{"compound": "HfMgZn4", "space_group": "Pmma", "system": "+0.75% biaxial strain in the (001) plane", "method": "PBE", "mean atomic volume [Å^3/atom]": 16.7}
{"compound": "ordered Hf0.5Zr0.5Se2", "system": "atomically thin sheet, +2% biaxial strain in its plane", "method": "PBE", "ionization potential (IP) [eV]": 5.66}
{"compound": "Ge2 Te5 Y2", "space_group": "P-3m1", "method": "PBE", "remark": "doubtful: it includes the strain energy of another functional's geometry", "formation enthalpy [eV atom⁻¹]": -0.78}
{"compound": "Mo1 Se6 Te2 W3", "system": "atomically thin sheet, +2% uniaxial strain in its plane, at right angles to a shortest lattice vector", "method": "HSE06@PBE", "remark": "doubtful", "electron affinity χ [eV]": 3.12}
{"compound": "Hf3 Se8 V1", "system": "atomically thin sheet, +1.6% biaxial strain in its plane", "method": "PBEsol", "remark": "doubtful: the average over energy may be far from the value at the Fermi level itself, and can even change the other way", "D(E) averaged from about 0.2 eV below to about 0.2 eV above E_F [states/eV per atom]": 0.507}
{"compound": "Bi1 Cu2 P1 S2", "space_group": "I4/mmm", "method": "MACE-MPA-0 (machine-learned potential)", "remark": "without LO-TO splitting", "ω_max(Γ) [cm^-1]": 253}
{"compound": "Co2 Fe2 Mn1 Ni1 Pd1 Pt1", "space_group": "R3m", "system": "at 12 GPa", "method": "PBE", "calculated band-gap energy [eV]": 0.00}
{"compound": "Cd1 Si1 Te2", "space_group": "P-6m2", "method": "LDA", "remark": "without LO-TO splitting", "ω_max(Γ) [cm^-1]": 279}
{"compound": "ZnSn3O4", "space_group": "P4mm", "method": "HSE06", "calculated band-gap energy [eV]": 0.99}
{"compound": "Se8 V1 W1 Zr2", "system": "atomically thin sheet", "method": "PBE", "spin polarization near the Fermi level [%]": 14.60, "largest atomic spin magnetic moment [μB]": 1.114}
{"compound": "Cr1 Ge4 Mn3", "space_group": "R3", "system": "-3.6% uniaxial strain along [0001]", "method": "PBE", "mean strain normal to the load axis [%]": 1.208}
{"compound": "As1 F1 Pt1", "system": "atomically thin sheet, +3% uniaxial strain in its plane, at right angles to a shortest lattice vector", "method": "PBE", "calculated smallest valence-to-conduction band gap at the same k-point [eV]": 2.084}